r²SCAN gives an In atom (neighbours O at 2.06, 2.09, 2.09, 2.18 and 2.51 Å; nearest metal Zn at 3.03 Å; 3.67 Å from the defect) at an O vacancy (charge +1; the missing O was bonded to 1 In and 2 Ga; nearest metals Ga at 1.5 Å, Ga at 1.7 Å, In at 2.4 Å, In at 3.4 Å and In at 3.7 Å) in amorphous InGaZnO4 (cooled at 270 K/ps) (remark: a learned potential made the glass; this form is never the stable one in HSE06) a N_s↑ − N_s↓ in the atom's PAW sphere of 0.002 electrons, a p-projected spin density integrated over the atomic PAW sphere of 0.000 electrons and an atomic d spin population ρ_d within the PAW radius of 0.000 electrons.